Calculated properties

## InGaZnO₄ (indium gallium zinc oxide) (space group P2/m, No. 10), antisite zinc on the gallium sublattice adjacent to oxygen-site nitrogen, Ga and Zn ordered in rows, charge +3, spin 1/2, on the O site with 1 Ga and 3 In at a mean 2.15 Å, about C1 symmetry, nucleus: In with 5 O at 2.05 to 2.27 Å and 1 N at 2.28 Å, 2.28 Å from the atom with the most spin
DFT-HSE06 results
e²Qq/h of ¹¹⁵In: 149 MHz
quadrupolar asymmetry parameter ηQ: 0.84
integrated spin magnetization in the atom's Voronoi volume: 0.009 electrons
l = 0 projected spin population in the atom's PAW sphere: 0.002 electrons
p-projected spin magnetization within the atom's PAW sphere: 0.005 electrons
Nd↑ − Nd↓ in the atom's PAW sphere: 0.005 electrons

## cubic diindium trioxide, indium-site yttrium, charge +1, spin 1/2, on the In site with 6 O at a mean 2.19 Å, about C2 symmetry, nucleus: In with 6 O at 2.16 to 2.24 Å, 2.24 Å from the atom with the most spin, mean of 2 alike
r²SCAN on HSE06 geometries results
e²Qq/h of ¹¹⁵In: 143 MHz
integrated spin magnetization in the atom's Voronoi volume: -0.004 electrons